Computed values

Calculations on a zero-bias MIM junction of FE Hf0.5Zr0.5O2(001) (Pca2_1) with W(110) on both sides (8 cation planes thick, ordered alloy, bcc W strained to fit the film, abrupt single-domain model, polarization counted from cubic fluorite, with 1/6 O removed for each outermost cation at its top interface, polarized away from the top interface, at the interface that the polarization points toward) with r2SCAN+rVV10 (remark: not checked against measurements) yield an areal density of contacts from the film's O to the electrode's W of 8.8 per nm², a shortest length of contacts from the film's O to the electrode's W of 2.02 Å, a mean length of contacts from the film's O to the electrode's W of 2.09 Å, an areal density of contacts from the film's Zr to the electrode's W of 15.1 per nm², a shortest length of contacts from the film's Zr to the electrode's W of 2.81 Å and a mean length of contacts from the film's Zr to the electrode's W of 3.25 Å.